Simulation summary

When an H atom (neighbours Zn at 1.75 Å (which has 3 O), In at 1.85 Å (3 O); nearest O at 2.27 and 2.63 Å) at an O vacancy with one H 2.2 Å away (charge 0; as H on metal; the missing O was bonded to 2 In and 1 Ga; the metals nearest to the vacant site are In at 1.7 Å, Ga at 1.9 Å, In at 2.9 Å, Zn at 3.2 Å and In at 3.4 Å) in amorphous phase of In-Ga-Zn-O with 3:1:1 cation stoichiometry is calculated with DFT (r2SCAN) (remark: not checked against measurements; a learned potential made the glass; it may ionize in a larger cell; this form is never the stable one in HSE06), the ¹H Fermi contact hyperfine coupling is 257 MHz, the smallest-magnitude principal value of the ¹H hyperfine tensor is 253 MHz, the principal hyperfine parameter Aii of ¹H (second largest in magnitude) is 255 MHz and the principal value of A(¹H) with the largest magnitude is 262 MHz.